Relaxed structures from a DFT study of Ta on Si's site at the C core of the basal 30° Shockley partial in SiC (P63mc)

They can include metastable forms and reference structures, such as a clean host or a free molecule. Learned potentials proposed many of the starting structures, and made any amorphous part.

The defect in the dipole's cell (C448Si447Ta, net moment 1 μB), relaxed in r2SCAN:
896
Lattice="19.1785 -20.1684 -0.681 18.2296 20.1684 0.7312 0 0 12.3107" pbc="T T T"
Si 20.821 -2.2 0.131
C 15.404 -0.339 0.084
Si 11.856 0.225 0.072
C 17.268 -17.957 0.192
Si 20.831 -17.331 0.196
C 20.884 -15.441 0.249
C 20.899 -5.354 0.241
Si 19.108 -4.731 0.229
C 19.056 -2.836 0.157
C 24.434 -2.8 0.183
Si 15.496 -2.23 0.197
Si 26.21 -2.136 0.195
C 15.551 -15.436 0.286
Si 19.11 -14.809 0.26
C 19.139 -12.914 0.291
C 24.499 -12.924 0.312
Si 15.584 -12.291 0.326
Si 20.923 -12.289 0.291
C 15.593 -10.407 0.327
C 20.932 -10.398 0.302
Si 17.37 -9.776 0.303
Si 22.713 -9.761 0.322
C 17.365 -7.884 0.285
C 22.707 -7.86 0.316
Si 15.586 -7.269 0.301
Si 20.92 -7.245 0.283
C 15.57 -5.387 0.275
Si 13.789 -4.778 0.325
Si 24.475 -4.695 0.276
C 13.756 -2.898 0.299
C 13.805 -12.906 0.366
C 10.256 -10.394 0.431
C 26.287 -10.401 0.381
Si 12.037 -9.779 0.379
Si 28.069 -9.765 0.447
C 12.033 -7.899 0.362
Si 10.252 -7.293 0.427
Si 26.285 -7.209 0.39
C 10.247 -5.424 0.437
C 26.282 -5.298 0.357
Si 10.242 -2.343 0.387
C 28.066 -7.853 0.474
Si 8.475 -4.793 0.509
Si 29.896 -4.697 0.542
C 31.674 -5.349 0.595
C 8.478 -2.917 0.555
C 29.941 -2.801 0.603
Si 8.646 0.239 0.641
C 3.218 -2.844 0.672
Si 4.995 -2.221 0.661
Si 31.754 -2.191 0.69
C 5.063 -0.326 0.763
C 31.88 -0.297 0.837
Si 3.318 0.314 0.784
Si 35.42 0.321 0.839
Si 30.143 0.344 0.91
C 3.42 2.204 0.875
Si 7.044 2.79 0.938
C 8.84 2.114 0.988
C 30.202 2.242 1.025
Si 33.738 2.844 0.962
C 7.086 4.688 0.993
Si 5.299 5.341 0.963
Si 7.109 7.863 1.037
Si 28.48 2.971 1.142
Si 10.695 5.296 1.112
Si 32.016 5.373 1.07
C 10.689 7.213 1.117
C 12.494 4.676 1.24
C 28.49 4.826 1.164
Si 26.709 5.419 1.24
C 26.708 7.296 1.233
Si 12.471 7.856 1.198
Si 28.487 7.902 1.175
C 12.464 9.756 1.211
Si 24.926 10.398 1.231
C 24.928 12.278 1.23
Si 12.473 12.925 1.245
C 24.999 2.252 1.314
Si 12.523 2.775 1.328
C 23.182 4.752 1.32
Si 16.078 5.349 1.317
Si 21.405 5.372 1.339
C 16.053 7.246 1.276
C 21.384 7.264 1.307
Si 17.828 7.876 1.299
Si 23.154 7.896 1.284
C 17.818 9.765 1.29
C 23.149 9.776 1.267
Si 14.248 10.391 1.257
Si 19.597 10.399 1.292
C 14.253 12.292 1.28
C 19.604 12.293 1.302
Si 17.828 12.916 1.309
Si 23.159 12.908 1.275
C 17.853 14.805 1.341
C 23.174 14.791 1.308
Si 16.082 15.439 1.339
Si 21.41 15.431 1.342
Si 25.075 0.353 1.435
C 14.341 2.183 1.409
C 19.708 2.215 1.423
Si 17.919 2.836 1.419
Si 23.224 2.865 1.369
C 17.866 4.725 1.351
C 16.132 17.334 1.401
Si 17.922 17.964 1.42
C 23.345 -0.297 1.523
Si 19.812 0.32 1.53
C 18.001 19.859 1.498
C 18.066 -0.324 1.569
Si 14.46 0.289 1.594
C 19.927 -17.959 1.721
Si 18.164 -17.329 1.74
C 16.402 -2.853 1.733
C 21.733 -2.823 1.692
Si 18.156 -2.213 1.684
Si 23.503 -2.181 1.687
C 12.676 -0.364 1.702
C 18.213 -15.44 1.794
Si 16.445 -14.807 1.825
Si 21.789 -14.814 1.797
C 21.817 -12.915 1.828
Si 18.251 -12.291 1.835
Si 23.604 -12.292 1.849
C 18.26 -10.404 1.841
Si 20.039 -9.769 1.838
C 14.697 -7.888 1.85
C 20.032 -7.873 1.824
Si 18.25 -7.256 1.817
C 18.23 -5.368 1.781
C 23.583 -5.334 1.818
Si 16.446 -4.746 1.794
Si 21.784 -4.718 1.774
C 27.208 -2.72 1.814
Si 12.836 -2.251 1.819
C 16.47 -12.915 1.856
Si 12.923 -12.278 1.916
C 12.928 -10.402 1.91
C 23.609 -10.395 1.867
Si 14.703 -9.777 1.869
Si 25.393 -9.758 1.911
C 25.388 -7.846 1.918
Si 12.914 -7.277 1.89
Si 23.598 -7.229 1.859
C 12.897 -5.395 1.878
Si 27.192 -4.653 1.902
Si 9.364 -9.778 1.98
C 9.361 -7.904 1.971
Si 7.588 -7.28 2.03
Si 28.965 -7.221 2.031
C 28.976 -5.316 2.049
Si 11.118 -4.773 1.96
C 11.076 -2.854 1.98
C 7.596 -5.405 2.058
Si 5.837 -4.751 2.114
Si 7.658 -2.262 2.136
Si 29.052 -2.159 2.143
Si 32.582 -4.721 2.159
C 5.871 -2.857 2.175
C 32.633 -2.825 2.228
Si 2.346 -2.208 2.222
C 7.803 -0.368 2.227
Si 34.432 -2.201 2.267
C 2.415 -0.313 2.301
Si 0.664 0.319 2.32
Si 6.013 0.288 2.293
Si 27.636 0.55 2.347
C 34.52 -0.306 2.367
Si 32.762 0.329 2.403
C 6.119 2.177 2.446
Si 4.338 2.822 2.43
C 29.275 -0.293 2.454
C 32.844 2.219 2.496
C 4.391 4.715 2.486
Si 9.776 2.728 2.61
Si 31.092 2.86 2.566
C 9.789 4.647 2.617
C 31.124 4.749 2.615
Si 7.998 5.312 2.555
C 8.006 7.224 2.581
Si 9.791 7.852 2.646
C 27.62 2.368 2.705
Si 29.369 5.417 2.695
C 13.374 7.231 2.749
C 29.376 7.294 2.705
C 9.786 9.758 2.674
Si 11.568 10.396 2.74
Si 25.852 2.917 2.824
C 25.827 4.79 2.797
Si 13.394 5.328 2.782
Si 24.054 5.396 2.843
C 18.721 7.255 2.845
C 24.042 7.281 2.821
Si 15.154 7.866 2.802
Si 20.494 7.884 2.843
Si 25.817 7.902 2.778
C 15.144 9.76 2.802
C 20.486 9.77 2.829
C 25.814 9.775 2.762
Si 16.926 10.395 2.826
Si 22.262 10.402 2.811
C 11.569 12.303 2.769
C 16.932 12.292 2.842
C 22.268 12.29 2.816
Si 15.153 12.916 2.829
Si 20.496 12.915 2.842
C 11.605 2.131 2.871
C 22.358 2.23 2.927
Si 15.241 2.823 2.936
Si 20.579 2.847 2.947
C 15.191 4.713 2.855
C 20.528 4.736 2.889
Si 18.746 5.361 2.883
C 15.179 14.808 2.862
C 20.517 14.802 2.875
Si 18.749 15.436 2.89
C 18.794 17.33 2.949
C 26.056 -0.247 2.988
Si 22.45 0.335 3.043
C 17.04 2.204 2.966
C 15.415 -0.339 3.123
C 20.706 -0.312 3.088
Si 17.159 0.308 3.081
C 19.056 -2.836 3.237
Si 20.819 -2.2 3.211
C 17.268 -17.957 3.27
Si 20.832 -17.332 3.272
C 20.885 -15.442 3.326
Si 19.111 -14.81 3.337
C 15.568 -5.382 3.349
C 20.899 -5.354 3.32
Si 19.108 -4.731 3.307
C 13.752 -2.877 3.341
C 24.45 -2.787 3.259
Si 15.5 -2.228 3.258
Si 26.238 -2.117 3.279
Si 11.795 0.249 3.282
C 15.551 -15.435 3.363
C 13.806 -12.906 3.443
C 19.139 -12.914 3.369
C 24.497 -12.921 3.39
Si 15.585 -12.291 3.402
Si 20.924 -12.289 3.368
C 15.593 -10.407 3.402
C 20.932 -10.398 3.379
Si 17.37 -9.775 3.38
Si 22.713 -9.762 3.399
C 12.033 -7.9 3.44
C 17.364 -7.883 3.361
C 22.706 -7.862 3.394
Si 15.585 -7.267 3.378
Si 20.919 -7.245 3.361
C 26.284 -5.298 3.432
Si 13.787 -4.767 3.39
Si 24.48 -4.689 3.354
C 10.256 -10.393 3.51
C 26.287 -10.4 3.458
Si 12.036 -9.78 3.456
Si 28.07 -9.764 3.523
Si 10.253 -7.292 3.495
Si 26.285 -7.209 3.466
C 10.248 -5.422 3.507
C 28.067 -7.853 3.551
Si 8.477 -4.793 3.596
Si 29.894 -4.699 3.624
Si 10.233 -2.322 3.615
C 31.673 -5.349 3.674
C 8.476 -2.919 3.661
C 3.219 -2.844 3.744
C 29.936 -2.803 3.693
Si 4.998 -2.221 3.731
Si 31.749 -2.187 3.774
C 5.077 -0.326 3.807
Si 3.325 0.313 3.842
C 31.86 -0.293 3.933
Si 8.59 0.262 3.857
Si 35.422 0.321 3.917
C 3.422 2.203 3.949
Si 30.102 0.352 4.005
Si 7.031 2.805 4.021
Si 33.738 2.845 4.039
Si 5.296 5.346 4.041
C 8.809 2.141 4.08
C 30.204 2.24 4.11
C 7.079 4.698 4.072
Si 32.017 5.373 4.148
Si 7.109 7.864 4.114
C 10.22 -0.506 4.157
Si 28.474 2.927 4.229
C 28.485 4.802 4.245
Si 10.698 5.302 4.186
C 10.689 7.217 4.193
C 12.503 4.693 4.311
Si 26.712 5.414 4.319
C 26.709 7.293 4.311
Si 12.472 7.859 4.272
Si 28.486 7.904 4.253
C 12.464 9.758 4.287
C 23.149 9.776 4.345
Si 14.249 10.392 4.335
Si 24.926 10.399 4.309
C 24.929 12.28 4.307
Si 12.472 12.925 4.323
C 24.999 2.261 4.388
Si 12.539 2.8 4.397
Si 23.225 2.866 4.444
C 17.865 4.725 4.428
C 23.182 4.753 4.397
Si 16.078 5.35 4.394
Si 21.405 5.373 4.416
C 16.052 7.247 4.353
C 21.383 7.265 4.385
Si 17.828 7.877 4.377
Si 23.153 7.896 4.361
C 17.818 9.766 4.368
Si 19.597 10.399 4.37
C 14.253 12.293 4.358
C 19.604 12.293 4.38
Si 17.828 12.916 4.387
Si 23.159 12.909 4.351
C 17.853 14.805 4.419
C 23.174 14.792 4.382
Si 16.082 15.439 4.417
Si 21.41 15.432 4.418
Si 25.115 0.37 4.496
C 14.36 2.192 4.479
C 19.707 2.215 4.501
Si 17.918 2.836 4.496
C 16.133 17.334 4.479
Si 17.922 17.964 4.498
C 18.054 -0.322 4.646
C 23.365 -0.289 4.584
Si 14.547 0.296 4.647
Si 19.805 0.319 4.608
C 18.001 19.859 4.578
C 12.857 -0.369 4.723
C 19.931 -17.96 4.799
Si 18.165 -17.33 4.817
C 16.393 -2.848 4.809
C 21.737 -2.82 4.768
Si 18.151 -2.211 4.761
Si 23.508 -2.173 4.76
C 18.214 -15.44 4.871
Si 16.445 -14.807 4.903
Si 21.785 -14.81 4.875
C 16.47 -12.914 4.934
C 21.815 -12.913 4.905
Si 18.251 -12.291 4.913
Si 23.603 -12.291 4.927
C 18.26 -10.403 4.918
C 23.609 -10.394 4.945
Si 14.708 -9.781 4.947
Si 20.038 -9.769 4.916
C 14.707 -7.898 4.927
C 20.031 -7.873 4.902
Si 18.248 -7.255 4.895
Si 23.598 -7.229 4.935
C 12.929 -5.426 4.95
C 18.227 -5.367 4.858
C 23.584 -5.334 4.892
Si 16.442 -4.743 4.872
Si 21.786 -4.716 4.85
C 27.199 -2.73 4.896
Si 12.882 -2.266 4.884
Si 12.924 -12.277 4.993
C 12.929 -10.4 4.987
Si 25.392 -9.756 4.987
C 9.365 -7.893 5.049
C 25.388 -7.844 4.994
Si 12.93 -7.292 4.965
Si 11.157 -4.839 5.031
Si 27.189 -4.656 4.98
C 11.172 -3.007 5.041
Si 9.365 -9.773 5.058
Si 7.588 -7.279 5.109
Si 28.965 -7.223 5.109
C 7.591 -5.405 5.137
C 28.974 -5.32 5.128
Si 5.83 -4.755 5.192
Si 32.584 -4.722 5.236
Si 7.605 -2.249 5.215
Si 29.023 -2.147 5.222
C 5.846 -2.868 5.253
C 32.637 -2.828 5.303
Si 2.354 -2.208 5.3
Si 34.434 -2.201 5.344
C 7.619 -0.354 5.318
C 2.436 -0.313 5.377
C 34.527 -0.306 5.442
Si 0.673 0.318 5.397
Si 5.93 0.305 5.38
C 29.162 -0.262 5.515
Si 32.773 0.33 5.472
C 6.094 2.192 5.522
Si 4.327 2.834 5.509
C 32.848 2.22 5.574
Si 31.096 2.862 5.641
C 4.383 4.723 5.564
Si 7.998 5.317 5.631
Si 9.794 2.747 5.672
C 9.794 4.661 5.692
C 31.126 4.75 5.692
C 8.005 7.228 5.659
Si 9.79 7.857 5.723
C 27.591 2.372 5.778
Si 29.371 5.419 5.764
C 13.376 7.242 5.825
C 29.377 7.295 5.78
C 9.786 9.761 5.751
C 25.816 9.778 5.839
Si 11.569 10.396 5.817
C 11.569 12.303 5.847
C 10.254 -0.507 5.906
C 11.64 2.163 5.924
Si 25.837 2.928 5.899
C 15.19 4.719 5.934
C 25.821 4.797 5.877
Si 13.397 5.345 5.856
Si 24.051 5.4 5.921
C 18.721 7.255 5.923
C 24.041 7.284 5.898
Si 15.155 7.871 5.88
Si 20.494 7.885 5.921
Si 25.817 7.903 5.855
C 15.145 9.762 5.88
C 20.486 9.771 5.907
Si 16.926 10.396 5.904
Si 22.263 10.403 5.889
C 16.933 12.292 5.92
C 22.269 12.292 5.893
Si 15.154 12.916 5.907
Si 20.496 12.916 5.92
C 15.18 14.808 5.94
C 25.949 -0.285 6.045
C 17.039 2.207 6.047
C 22.361 2.23 6.004
Si 15.239 2.829 6.014
Si 20.58 2.847 6.025
C 20.528 4.736 5.966
Si 18.746 5.361 5.961
C 20.518 14.803 5.952
Si 18.751 15.437 5.968
C 18.798 17.332 6.027
Si 22.46 0.335 6.111
Si 27.591 0.554 6.141
C 15.423 -0.332 6.219
C 20.711 -0.311 6.162
Si 11.887 0.271 6.163
Si 17.163 0.311 6.173
C 17.268 -17.957 6.348
C 19.056 -2.835 6.313
C 24.433 -2.799 6.339
Si 15.503 -2.224 6.344
Si 20.821 -2.199 6.287
Si 20.832 -17.332 6.351
C 15.551 -15.436 6.441
C 20.884 -15.441 6.404
Si 19.111 -14.809 6.415
C 19.14 -12.914 6.446
Si 20.924 -12.289 6.446
C 17.364 -7.883 6.44
Si 20.92 -7.244 6.438
C 15.569 -5.383 6.429
C 20.899 -5.354 6.396
Si 19.108 -4.73 6.384
Si 24.474 -4.695 6.432
C 13.758 -2.88 6.427
Si 26.21 -2.136 6.351
C 13.805 -12.906 6.521
C 24.497 -12.922 6.467
Si 15.584 -12.29 6.482
Si 26.285 -12.299 6.51
C 15.593 -10.406 6.482
C 20.932 -10.398 6.457
C 26.286 -10.397 6.535
Si 12.036 -9.778 6.535
Si 17.37 -9.775 6.458
Si 22.713 -9.761 6.477
C 12.033 -7.896 6.517
C 22.707 -7.86 6.471
Si 15.585 -7.266 6.456
Si 26.285 -7.209 6.545
C 26.281 -5.298 6.512
Si 13.789 -4.767 6.468
Si 10.257 -2.307 6.512
C 10.257 -10.393 6.587
Si 28.069 -9.763 6.602
C 28.067 -7.852 6.629
Si 10.254 -7.286 6.581
C 10.252 -5.412 6.59
Si 8.482 -4.783 6.662
Si 29.896 -4.698 6.697
C 8.493 -2.903 6.706
C 31.674 -5.349 6.751
C 3.221 -2.843 6.827
C 29.94 -2.801 6.758
Si 5 -2.22 6.816
Si 31.754 -2.191 6.845
Si 8.68 0.254 6.769
C 5.076 -0.325 6.915
Si 3.325 0.314 6.939
C 31.88 -0.297 6.992
Si 35.42 0.321 6.995
C 3.422 2.204 7.029
Si 30.142 0.344 7.065
C 8.832 2.134 7.13
Si 7.038 2.796 7.086
Si 33.738 2.844 7.117
C 7.081 4.694 7.146
Si 5.296 5.343 7.117
C 30.202 2.242 7.181
Si 32.016 5.373 7.226
Si 28.48 2.971 7.297
C 28.49 4.826 7.319
Si 10.691 5.316 7.264
C 10.687 7.226 7.271
Si 28.487 7.902 7.33
C 12.501 4.721 7.382
Si 26.71 5.42 7.396
C 16.051 7.248 7.432
C 26.708 7.296 7.388
Si 12.472 7.86 7.351
Si 23.153 7.896 7.439
C 12.465 9.759 7.366
C 17.818 9.766 7.445
C 23.149 9.776 7.423
Si 14.249 10.393 7.413
Si 19.597 10.399 7.448
Si 24.926 10.398 7.386
C 14.254 12.293 7.435
C 24.928 12.279 7.385
Si 12.473 12.925 7.401
Si 23.159 12.909 7.43
C 24.999 2.252 7.469
Si 12.524 2.839 7.453
Si 23.224 2.865 7.525
C 17.865 4.726 7.507
C 23.182 4.753 7.476
Si 16.077 5.352 7.473
Si 21.404 5.372 7.494
C 21.383 7.264 7.463
Si 17.828 7.877 7.455
C 19.604 12.293 7.457
Si 17.828 12.916 7.464
C 17.853 14.805 7.497
C 23.175 14.792 7.463
Si 16.081 15.439 7.495
Si 21.411 15.432 7.497
Si 25.075 0.353 7.591
C 14.338 2.201 7.559
C 19.707 2.216 7.578
Si 17.919 2.837 7.575
C 16.132 17.334 7.557
Si 17.922 17.964 7.575
C 12.753 -0.382 7.735
C 18.063 -0.322 7.726
C 23.344 -0.297 7.679
Si 14.493 0.304 7.722
Si 19.81 0.32 7.687
C 18.001 19.859 7.654
C 21.732 -2.823 7.848
Si 18.154 -2.211 7.84
Si 23.503 -2.181 7.843
C 19.929 -17.959 7.877
Si 18.165 -17.329 7.895
C 18.213 -15.44 7.949
C 18.229 -5.367 7.936
Si 16.445 -4.743 7.949
Si 21.784 -4.718 7.929
C 16.398 -2.849 7.888
Si 16.445 -14.807 7.98
Si 21.789 -14.814 7.952
C 16.47 -12.915 8.011
C 21.816 -12.915 7.983
Si 18.251 -12.291 7.99
Si 23.603 -12.29 8.004
C 18.26 -10.404 7.996
C 23.609 -10.394 8.022
Si 14.703 -9.775 8.024
Si 20.039 -9.768 7.993
C 14.696 -7.884 8.004
C 20.032 -7.872 7.979
Si 12.914 -7.27 8.043
Si 18.249 -7.255 7.972
Si 23.598 -7.229 8.015
C 12.897 -5.384 8.027
C 23.583 -5.333 7.973
C 27.208 -2.72 7.97
Si 12.848 -2.251 7.956
Si 12.923 -12.277 8.071
C 12.928 -10.401 8.065
Si 9.364 -9.776 8.134
Si 25.392 -9.756 8.066
C 9.362 -7.901 8.124
C 25.388 -7.845 8.073
Si 11.117 -4.757 8.114
Si 27.192 -4.653 8.057
C 11.075 -2.816 8.132
Si 7.589 -7.277 8.183
Si 28.966 -7.221 8.187
C 7.598 -5.402 8.209
C 28.976 -5.316 8.205
Si 5.84 -4.749 8.268
Si 32.582 -4.721 8.314
C 5.878 -2.854 8.329
Si 7.67 -2.258 8.288
Si 29.052 -2.159 8.298
C 32.632 -2.825 8.383
Si 2.348 -2.208 8.377
Si 34.432 -2.201 8.423
C 7.836 -0.366 8.375
Si 6.028 0.29 8.445
C 2.419 -0.313 8.454
C 34.52 -0.306 8.522
Si 0.666 0.319 8.474
Si 27.636 0.55 8.502
C 29.274 -0.293 8.61
Si 32.762 0.329 8.558
C 6.121 2.179 8.598
Si 4.339 2.822 8.585
C 4.39 4.716 8.641
C 32.844 2.219 8.651
Si 9.736 2.782 8.742
Si 31.092 2.86 8.722
Si 7.983 5.332 8.709
C 7.999 7.238 8.736
C 9.765 4.686 8.768
C 31.124 4.749 8.77
Si 9.788 7.857 8.802
C 9.785 9.761 8.831
C 27.62 2.368 8.86
Si 13.395 5.34 8.94
Si 29.369 5.417 8.85
C 13.374 7.239 8.907
C 29.376 7.294 8.861
Si 25.817 7.902 8.934
C 25.815 9.776 8.917
Si 11.569 10.396 8.896
C 11.57 12.303 8.925
C 11.566 2.317 8.973
Si 25.852 2.917 8.979
C 15.189 4.715 9.013
C 20.527 4.736 9.045
C 25.827 4.79 8.953
Si 18.745 5.361 9.039
Si 24.054 5.397 8.999
C 18.721 7.255 9.001
C 24.043 7.281 8.976
Si 15.154 7.869 8.959
Si 20.493 7.884 8.999
C 15.144 9.762 8.958
C 20.486 9.77 8.985
Si 16.926 10.396 8.982
Si 22.262 10.402 8.967
C 16.932 12.292 8.998
C 22.268 12.291 8.971
Si 15.153 12.917 8.985
Si 20.496 12.915 8.997
C 15.179 14.809 9.018
C 20.517 14.802 9.03
Si 18.75 15.436 9.046
C 26.055 -0.247 9.144
C 17.037 2.205 9.122
C 22.357 2.23 9.083
Si 15.239 2.824 9.092
Si 20.577 2.847 9.103
C 18.795 17.33 9.104
C 20.702 -0.312 9.245
Si 17.152 0.308 9.242
Si 22.448 0.335 9.199
C 15.405 -0.337 9.281
C 17.268 -17.957 9.425
Si 20.833 -17.332 9.427
C 19.053 -2.836 9.393
C 24.45 -2.787 9.415
Si 15.494 -2.228 9.415
Si 20.817 -2.2 9.367
Si 26.238 -2.117 9.434
Ta 11.724 0.313 9.392
C 15.552 -15.435 9.518
C 20.885 -15.442 9.482
Si 19.111 -14.81 9.493
C 19.14 -12.914 9.524
C 24.495 -12.919 9.546
Si 20.923 -12.289 9.524
C 20.932 -10.398 9.535
Si 17.37 -9.775 9.535
C 17.364 -7.883 9.516
C 22.706 -7.861 9.549
Si 15.585 -7.267 9.534
Si 20.919 -7.245 9.517
C 15.567 -5.383 9.504
C 20.898 -5.354 9.476
Si 13.788 -4.768 9.544
Si 19.107 -4.731 9.463
Si 24.48 -4.689 9.509
C 13.747 -2.88 9.495
C 13.806 -12.906 9.599
Si 15.585 -12.291 9.557
Si 26.284 -12.3 9.59
C 15.593 -10.407 9.557
C 26.286 -10.398 9.615
Si 12.037 -9.778 9.61
Si 22.713 -9.762 9.555
C 12.034 -7.897 9.593
Si 10.253 -7.29 9.648
Si 26.285 -7.209 9.622
C 26.284 -5.298 9.588
C 10.256 -10.392 9.664
Si 28.069 -9.764 9.68
C 28.067 -7.852 9.707
C 10.249 -5.419 9.658
C 31.673 -5.349 9.829
Si 8.475 -4.795 9.75
Si 29.894 -4.699 9.78
C 8.47 -2.925 9.816
C 29.936 -2.803 9.848
Si 10.222 -2.316 9.801
C 3.221 -2.843 9.899
Si 5.001 -2.22 9.885
Si 31.749 -2.187 9.93
C 5.081 -0.324 9.958
Si 3.327 0.313 9.995
Si 8.584 0.261 10.032
C 31.86 -0.293 10.089
Si 35.422 0.321 10.072
C 3.424 2.204 10.104
Si 30.102 0.352 10.16
C 8.806 2.149 10.229
Si 7.026 2.809 10.176
Si 33.738 2.845 10.194
C 7.075 4.702 10.227
Si 5.293 5.347 10.197
C 30.204 2.24 10.265
Si 10.692 5.306 10.342
Si 32.017 5.373 10.303
C 10.688 7.219 10.349
Si 28.474 2.927 10.384
C 28.485 4.802 10.4
Si 12.472 7.857 10.432
Si 28.487 7.905 10.408
C 12.464 9.757 10.444
C 10.155 -0.552 10.506
C 24.999 2.261 10.543
C 12.503 4.705 10.475
Si 26.712 5.414 10.474
C 16.051 7.246 10.51
C 21.384 7.265 10.54
C 26.709 7.293 10.466
Si 17.827 7.876 10.533
Si 23.154 7.896 10.516
C 17.818 9.765 10.523
C 23.149 9.776 10.5
Si 14.249 10.392 10.491
Si 19.597 10.399 10.525
Si 24.926 10.399 10.463
C 14.253 12.292 10.513
C 19.604 12.292 10.535
C 24.929 12.28 10.46
Si 12.472 12.925 10.479
Si 17.828 12.916 10.542
Si 23.159 12.909 10.505
C 23.175 14.793 10.536
C 14.351 2.184 10.635
Si 12.54 2.813 10.555
Si 23.225 2.866 10.599
C 17.863 4.724 10.585
C 23.182 4.754 10.552
Si 16.075 5.348 10.552
Si 21.404 5.373 10.571
C 17.853 14.805 10.575
Si 16.082 15.439 10.572
Si 21.411 15.432 10.572
C 16.133 17.334 10.634
C 23.365 -0.289 10.739
Si 25.114 0.37 10.651
C 19.704 2.214 10.657
Si 17.915 2.834 10.653
Si 17.922 17.964 10.653
C 18.002 19.859 10.732
C 18.046 -0.323 10.806
Si 14.524 0.28 10.817
Si 19.8 0.319 10.766
C 21.737 -2.82 10.923
Si 18.146 -2.212 10.918
Si 23.508 -2.174 10.915
C 19.931 -17.96 10.954
Si 18.165 -17.33 10.973
C 18.214 -15.44 11.027
Si 21.785 -14.81 11.031
C 18.225 -5.367 11.014
C 23.584 -5.334 11.047
Si 16.439 -4.744 11.028
Si 21.786 -4.717 11.006
C 16.387 -2.848 10.967
C 12.862 -0.458 10.979
Si 16.445 -14.807 11.058
C 16.47 -12.914 11.089
C 21.815 -12.912 11.061
Si 12.924 -12.277 11.148
Si 18.25 -12.291 11.068
Si 23.603 -12.291 11.083
C 12.929 -10.4 11.142
C 18.26 -10.404 11.073
C 23.609 -10.394 11.101
Si 14.708 -9.781 11.102
Si 20.038 -9.769 11.071
Si 25.392 -9.756 11.145
C 14.707 -7.899 11.082
C 20.031 -7.873 11.057
Si 12.931 -7.293 11.121
Si 18.248 -7.256 11.05
Si 23.598 -7.229 11.091
C 12.93 -5.427 11.108
Si 27.189 -4.656 11.135
C 27.199 -2.73 11.051
Si 12.88 -2.313 11.07
Si 9.365 -9.773 11.212
C 9.365 -7.894 11.202
C 25.388 -7.845 11.151
Si 11.152 -4.85 11.191
C 11.162 -3.025 11.214
Si 7.588 -7.281 11.263
Si 28.965 -7.223 11.265
C 7.589 -5.41 11.29
C 28.974 -5.32 11.283
Si 5.829 -4.756 11.347
Si 32.584 -4.723 11.391
C 5.842 -2.869 11.41
Si 7.601 -2.25 11.372
Si 29.023 -2.147 11.377
C 32.637 -2.828 11.458
Si 2.354 -2.208 11.454
Si 34.434 -2.201 11.499
C 7.598 -0.353 11.488
C 2.435 -0.312 11.53
Si 5.917 0.307 11.54
C 34.527 -0.306 11.597
Si 0.673 0.318 11.551
Si 32.774 0.33 11.627
C 29.162 -0.262 11.671
C 6.094 2.194 11.681
C 32.848 2.22 11.729
Si 4.327 2.835 11.666
C 4.383 4.724 11.72
Si 9.788 2.737 11.832
Si 31.096 2.862 11.796
C 9.793 4.652 11.849
C 31.126 4.75 11.847
Si 7.998 5.313 11.787
C 8.006 7.225 11.814
C 27.591 2.372 11.933
Si 29.371 5.419 11.919
C 29.377 7.295 11.935
Si 9.791 7.853 11.881
C 9.786 9.758 11.908
C 25.821 4.797 12.032
Si 13.393 5.332 12.024
C 13.374 7.233 11.987
Si 15.154 7.867 12.037
Si 25.817 7.903 12.01
C 15.144 9.76 12.035
C 25.816 9.778 11.994
Si 11.569 10.395 11.974
Si 22.263 10.403 12.044
C 11.569 12.302 12.002
C 22.269 12.292 12.048
C 11.629 2.129 12.071
Si 25.837 2.928 12.054
C 15.188 4.71 12.092
C 20.529 4.735 12.121
Si 18.746 5.36 12.116
Si 24.051 5.4 12.076
C 18.721 7.255 12.078
C 24.041 7.284 12.053
Si 20.494 7.884 12.076
C 20.486 9.771 12.062
Si 16.926 10.395 12.06
C 16.932 12.291 12.075
Si 15.153 12.916 12.062
Si 20.496 12.916 12.075
C 15.18 14.807 12.095
C 20.519 14.803 12.107
Si 18.751 15.437 12.123
C 10.211 -0.54 12.17
C 25.949 -0.285 12.2
C 17.035 2.203 12.204
C 22.361 2.229 12.159
Si 15.235 2.818 12.174
Si 20.58 2.847 12.18
C 18.798 17.331 12.182
C 20.711 -0.312 12.317
Si 17.15 0.307 12.336
Si 22.46 0.335 12.266
Si 27.591 0.554 12.296
